DFT results

DFT-r2SCAN predicts that Ag1 Ni1 Ti2 (space group P4/mmm, No. 123) (on the lattice of Sc2NiAg) has a ⟨d$_{NN}$⟩ of 2.775 Å and a mean bond length between the Ti site and its 13 nearest neighbours of 2.969 Å.